tetragonal KIr2Ge2 (I4/mmm, #139) by r2SCAN → shear modulus of elasticity 44 GPa, Young's modulus (Y) 104 GPa
BaSrZnTeO6 (F-43m) by r2SCAN+rVV10 → shear modulus of elasticity 73 GPa, Young's modulus (Y) 187 GPa
triclinic Rb3MnRh2Hf4O14 (P-1, #2) by r2SCAN → shear modulus of elasticity 27 GPa, Young's modulus (Y) 72 GPa
AlSi2C2N (Pmn21) by r2SCAN → shear modulus of elasticity 174 GPa, Young's modulus (Y) 414 GPa
orthorhombic ScAu2Ga (Cmcm, #63) by r2SCAN → shear modulus of elasticity 35 GPa, Young's modulus (Y) 96 GPa
monoclinic CsSc4Se4S2 (P2/m, #10) by r2SCAN → shear modulus of elasticity 22 GPa, Young's modulus (Y) 56 GPa
orthorhombic TiNbMoAl3Si3 (Fdd2, #43) by r2SCAN → shear modulus of elasticity 100 GPa, Young's modulus (Y) 248 GPa
SrBeI4 (I41/amd) by r2SCAN+rVV10 → shear modulus of elasticity 7 GPa, Young's modulus (Y) 19 GPa
monoclinic V3WO10 (Pm, #6) by r2SCAN → shear modulus of elasticity 50 GPa, Young's modulus (Y) 129 GPa
monoclinic CaLaHgAuO4 (P2/m, #10) by r2SCAN → shear modulus of elasticity 23 GPa, Young's modulus (Y) 64 GPa
orthorhombic CdP2 (Pna2_1, #33) by r2SCAN+rVV10 → shear modulus of elasticity 30 GPa, Young's modulus (Y) 77 GPa
FeNi7N (P1) by r2SCAN → shear modulus of elasticity 78 GPa, Young's modulus (Y) 208 GPa
Cu2ZnSiSe4 (P-421m) by r2SCAN → shear modulus of elasticity 31 GPa, Young's modulus (Y) 80 GPa
trigonal HfTiW2C4 (P-3m1, #164) by r2SCAN → shear modulus of elasticity 225 GPa, Young's modulus (Y) 549 GPa
tetragonal Cd2SnSe4 (I-4, #82) by r2SCAN+rVV10 → shear modulus of elasticity 16 GPa, Young's modulus (Y) 42 GPa
P3N3F6 (Pnma) by r2SCAN → shear modulus of elasticity 4 GPa, Young's modulus (Y) 11 GPa
orthorhombic Ga2AsP (Pmc2_1, #26) by r2SCAN+rVV10 → shear modulus of elasticity 52 GPa, Young's modulus (Y) 129 GPa
Ca36N11HTe18 (C2) by r2SCAN → shear modulus of elasticity 33 GPa, Young's modulus (Y) 80 GPa
monoclinic PtRhSbTe3 (P2_1, #4) by r2SCAN+rVV10 → shear modulus of elasticity 51 GPa, Young's modulus (Y) 131 GPa
cubic Ba2MgCrO6 (Fm-3m, #225) by r2SCAN+U → shear modulus of elasticity 82 GPa, Young's modulus (Y) 206 GPa
orthorhombic Rh11PdIn20Ga4Te4 (Amm2, #38) by r2SCAN → shear modulus of elasticity 44 GPa, Young's modulus (Y) 115 GPa
tetragonal Nd2NiO4 (I4/mmm, #139) by r2SCAN+U → shear modulus of elasticity 83 GPa, Young's modulus (Y) 214 GPa
ZnAl3GeN5 (Cm) by r2SCAN → shear modulus of elasticity 119 GPa, Young's modulus (Y) 298 GPa
hexagonal Sc3Ni7B2 (P6_3/mmc, #194) by r2SCAN → shear modulus of elasticity 87 GPa, Young's modulus (Y) 222 GPa
hexagonal Hf5As4 (P6_3/mcm, #193) by r2SCAN → shear modulus of elasticity 62 GPa, Young's modulus (Y) 162 GPa
HfTaOs2 (Fm-3m) by r2SCAN+rVV10 → shear modulus of elasticity 73 GPa, Young's modulus (Y) 201 GPa
monoclinic Pb2Si2O7 (C2, #5) by r2SCAN → shear modulus of elasticity 49 GPa, Young's modulus (Y) 127 GPa
triclinic Sr6Ni2MnMo3O18 (P-1, #2) by r2SCAN → shear modulus of elasticity 51 GPa, Young's modulus (Y) 138 GPa
orthorhombic Pb2TiO6 (Pbcn, #60) by r2SCAN+rVV10 → shear modulus of elasticity 61 GPa, Young's modulus (Y) 162 GPa
tetragonal LiIn2Al2Sb3Te2 (I-4m2, #119) by r2SCAN+rVV10 → shear modulus of elasticity 20 GPa, Young's modulus (Y) 51 GPa
trigonal Mg2In2SeS4 (P-3m1, #164) by r2SCAN+rVV10 → shear modulus of elasticity 20 GPa, Young's modulus (Y) 53 GPa
tetragonal Hf4N5 (I4/m, #87) by r2SCAN → shear modulus of elasticity 149 GPa, Young's modulus (Y) 368 GPa